First-principles data

At the transition-state theory on optB88-vdW//r²SCAN+rVV10 level, the reaction [C4H9S]* + ZnEt2 → Et* + [C4H9S]ZnEt (ZnEt2 = diethylzinc) at a full inhibitor layer of butanethiol (bound by BuSH + OH* → C4H9S* + H2O; 3.3 per nm²), less one molecule per cell, on amorphous HfO2 surface bearing 6.7 OH groups per nm² (1.19 nm² cell, gas at 10 Pa) (remark: not checked against measurements; one patch of a glass that a learned potential made; with estimated vibrations) shows a decadic logarithm of the rate coefficient in s⁻¹ for reaction out of the adsorbed state at 250 °C of 2.7.